Simulation summary

[DFT (r2SCAN)] InGaZnO4 in the amorphous state, O atom (bonded to 2 In and 1 Ga at 1.83 to 2.18 Å), defect-free, quenched sample 8 (remark: such values missed their lab check; a learned potential made the glass): electric quadrupole coupling constant C_Q of the O-17 nucleus = 5.67 MHz, asymmetry parameter η of the electric field gradient tensor = 0.31